Computed values

formula & method & remark & result \\
\hline
one Mo atom on free-standing single-layer h-BN with a one-ring hole of six atoms, mono-H-terminated at its 6 rim atoms & RPBE on r²SCAN+rVV10 geometries & not checked against measurements; the top is a crossing of two electronic states; a trap on the path costs more to leave; assumes that the spin changes freely & barrier to pass through the sheet from where it lands 0.60 eV \\
one bismuth atom on an unsupported 1T-phase HfSe₂ monolayer with one selenium vacancy on the upper side & RPBE on r²SCAN+rVV10 geometries & not checked against measurements; may not be converged & barrier to pass through the sheet from where it lands (from above) 3.88 eV; barrier to pass through the sheet from where it lands (from below) 1.86 eV \\
single Rh atom on freestanding h-BN monolayer with a 21.8° tilt grain boundary of pentagon-heptagon (5-7) pairs containing N-N bonds & HSE06+rVV10 on r²SCAN+rVV10 geometries & not checked against measurements; the highest hop lies on one face, not in the crossing & barrier to pass through the sheet from where it lands (from above) 1.68 eV; barrier to pass through the sheet from where it lands (from below) 1.81 eV \\
one Cd atom on free-standing graphene with a six-atom hole (one ring) whose 6 rim atoms each carry one H & RPBE on r²SCAN+rVV10 geometries & not checked against measurements & barrier to pass through the sheet from where it lands 2.71 eV \\
Pt (single atom) / free-standing pristine 1L GaS & HSE06+rVV10 on r²SCAN+rVV10 geometries & not checked against measurements; a trap on the path costs more to leave & barrier to pass through the sheet from where it lands 0.99 eV \\
one Ni atom on suspended single-layer 1H-MoSe₂ containing one Mo vacancy & r²SCAN+rVV10 & not checked against measurements; leaving the opening costs more & barrier to pass through the sheet from where it lands 0.18 eV \\
single Sc atom on unsupported graphene with a six-carbon pore, one hexagon in size, whose 6 pore-edge atoms are substituted by N & r²SCAN+rVV10 & not checked against measurements; the atom falls into the opening, which then holds it; leaving the opening costs more & barrier to pass through the sheet from where it lands 0.00 eV \\
single Ti atom on freestanding 1H-MoS₂ monolayer with two adjacent S vacancies in the top S layer & rev-vdW-DF2 on r²SCAN+rVV10 geometries & not checked against measurements; from below, a trap on the path costs more to leave & barrier to pass through the sheet from where it lands (from above) 3.06 eV; barrier to pass through the sheet from where it lands (from below) 0.93 eV \\
one Mn atom on free-standing monolayer h-BN with a single B vacancy whose 3 rim atoms are replaced by O & rev-vdW-DF2 on r²SCAN+rVV10 geometries & not checked against measurements; assumes that the spin changes freely & barrier to pass through the sheet from where it lands 2.16 eV \\
one Pb atom on suspended single-layer 1H-WSe₂ containing one W vacancy & RPBE on r²SCAN+rVV10 geometries & not checked against measurements; a trap on the path costs more to leave; from below, a trap on the path costs more to leave; assumes that the spin changes freely; leaving the opening costs more & barrier to pass through the sheet from where it lands (from above) 1.47 eV; barrier to pass through the sheet from where it lands (from below) 1.46 eV \\
single Ta atom on freestanding 1H-WS₂ monolayer with two adjacent S vacancies in the top S layer & HSE06+rVV10 on r²SCAN+rVV10 geometries & not checked against measurements; from below, a trap on the path costs more to leave; the highest hop lies on one face, not in the crossing; assumes that the spin changes freely & barrier to pass through the sheet from where it lands (from above) 4.65 eV; barrier to pass through the sheet from where it lands (from below) 1.18 eV \\
one rhodium atom on an unsupported 1T-phase SnS₂ monolayer with one sulfur vacancy on the upper side & r²SCAN+rVV10 & not checked against measurements; a trap on the path costs more to leave; from below, a trap on the path costs more to leave & barrier to pass through the sheet from where it lands (from above) 1.19 eV; barrier to pass through the sheet from where it lands (from below) 1.03 eV \\
one Na atom on a free-standing 1H-WS₂ monolayer with a top-bottom S vacancy pair at the closest possible separation & rev-vdW-DF2 on r²SCAN+rVV10 geometries & not checked against measurements & barrier to pass through the sheet from where it lands 7.37 eV \\
one Sc atom on free-standing pristine monolayer h-BN & rev-vdW-DF2 on r²SCAN+rVV10 geometries & not checked against measurements; assumes that the spin changes freely & barrier to pass through the sheet from where it lands 4.96 eV \\
single Mo atom on freestanding 1H-MoS₂ monolayer with two adjacent S vacancies in the top S layer & HSE06+rVV10 on r²SCAN+rVV10 geometries & not checked against measurements; from below, a trap on the path costs more to leave & barrier to pass through the sheet from where it lands (from above) 2.60 eV; barrier to pass through the sheet from where it lands (from below) 0.45 eV \\
one Cr atom on a free-standing 1H-MoS₂ monolayer with an S tetravacancy, two adjacent sites vacant in both the top and bottom faces & RPBE on r²SCAN+rVV10 geometries & not checked against measurements; assumes that the spin changes freely & barrier to pass through the sheet from where it lands 1.80 eV \\
lone bismuth adatom on suspended monolayer graphene with a subnanometre one-ring pore (six C atoms removed) whose 6 edge atoms are each capped by one fluorine atom & RPBE on r²SCAN+rVV10 geometries & not checked against measurements; a trap on the path costs more to leave; the highest hop lies on one face, not in the crossing & barrier to pass through the sheet from where it lands 1.36 eV \\
one Zn atom on free-standing graphene with a four-atom vacancy (one C plus its three nearest neighbours removed) whose 6 rim atoms each carry one H & HSE06+rVV10 on r²SCAN+rVV10 geometries & not checked against measurements & barrier to pass through the sheet from where it lands 1.61 eV \\
single W atom on free-standing graphene with a C monovacancy whose 3 edge atoms are substituted by N & HSE06+rVV10 on r²SCAN+rVV10 geometries & not checked against measurements; a trap on the path costs more to leave; leaving the opening costs more & barrier to pass through the sheet from where it lands 2.54 eV \\
one Y atom on a free-standing 1H-WS₂ monolayer with a top-bottom S vacancy pair at the closest possible separation & HSE06+rVV10 on r²SCAN+rVV10 geometries & not checked against measurements & barrier to pass through the sheet from where it lands 6.31 eV \\
single Mn atom on freestanding GaS monolayer with one S vacancy in the top S layer & rev-vdW-DF2 on r²SCAN+rVV10 geometries & not checked against measurements; a trap on the path costs more to leave; from below, a trap on the path costs more to leave; leaving the opening costs more & barrier to pass through the sheet from where it lands (from above) 1.71 eV; barrier to pass through the sheet from where it lands (from below) 0.38 eV \\
free-standing pristine h-BN monolayer with one Ir adatom & RPBE on r²SCAN+rVV10 geometries & not checked against measurements; assumes that the spin changes freely & barrier to pass through the sheet from where it lands 5.00 eV \\
one Mg atom on a free-standing octahedral (1T) SnS₂ monolayer missing one S atom from the upper face and a nearest S atom from the lower face & RPBE on r²SCAN+rVV10 geometries & not checked against measurements; may not be converged; a trap on the path costs more to leave & barrier to pass through the sheet from where it lands 1.04 eV \\
one Li atom on freestanding single-layer graphene hosting a DV(555-777) defect & RPBE on r²SCAN+rVV10 geometries & not checked against measurements & barrier to pass through the sheet from where it lands 2.95 eV \\
one Ca atom on free-standing pristine monolayer 1T-HfS2 & rev-vdW-DF2 on r²SCAN+rVV10 geometries & not checked against measurements; may not be converged; assumes that the spin changes freely & barrier to pass through the sheet from where it lands 4.87 eV \\
one Cu atom on free-standing 1H-MoS₂ single layer with one column of S (upper and lower) substituted by O & r²SCAN+rVV10 & not checked against measurements & barrier to pass through the sheet from where it lands 3.88 eV \\
isolated Re atom on a suspended pristine 1H-MoTe₂ monolayer & rev-vdW-DF2 on r²SCAN+rVV10 geometries & not checked against measurements; a trap on the path costs more to leave & barrier to pass through the sheet from where it lands 0.00 eV \\
one Cr atom on suspended single-layer 1H-WSe₂ with one O substituting for Se on the upper side & RPBE on r²SCAN+rVV10 geometries & not checked against measurements; assumes that the spin changes freely & barrier to pass through the sheet from where it lands (from above) 2.00 eV; barrier to pass through the sheet from where it lands (from below) 1.92 eV \\
one Co atom on free-standing monolayer 1H-WSe2 with a vacancy of one W and three of its Se neighbours (cut from the upper face) & RPBE on r²SCAN+rVV10 geometries & not checked against measurements; assumes that the spin changes freely; leaving the opening costs more; this method shows no barrier at that structure & barrier to pass through the sheet from where it lands (from below) -0.06 eV \\
one Li atom on suspended single-layer 1H-WS₂ containing one W vacancy & HSE06+rVV10 on r²SCAN+rVV10 geometries & not checked against measurements; a trap on the path costs more to leave; leaving the opening costs more; this method shows no barrier at that structure & barrier to pass through the sheet from where it lands -0.03 eV \\
single Sn atom on suspended single-layer 1H-WS₂ with one V_S in the top face & rev-vdW-DF2 on r²SCAN+rVV10 geometries & not checked against measurements; assumes that the spin changes freely & barrier to pass through the sheet from where it lands (from above) 8.05 eV; barrier to pass through the sheet from where it lands (from below) 6.20 eV \\
defect-free freestanding graphene with one N atom on it & rev-vdW-DF2 on r²SCAN+rVV10 geometries & r2SCAN+rVV10 missed the one such barrier measured; bonds of the sheet break open; the atom probably desorbs more easily than it passes; partly strain, at r2SCAN+rVV10's lattice constant & barrier to pass through the sheet from where it lands 4.09 eV \\